First-principles data

## Na<sub>2</sub>PdCl<sub>6</sub> (sodium hexachloropalladate) (R-3)
rev-vdW-DF2 results
isotropic shear modulus μ (Hill approximation): 8.93 GPa
Young's modulus (Voigt–Reuss–Hill average): 22.85 GPa
elastic stiffness constant C<sub>11</sub>: 36.18 GPa
elastic stiffness constant C<sub>12</sub>: 13.90 GPa
elastic stiffness constant C<sub>13</sub>: 10.75 GPa

## In2AlS4 (I-4)
MS-B86bl results
computed bandgap energy: 0.00 eV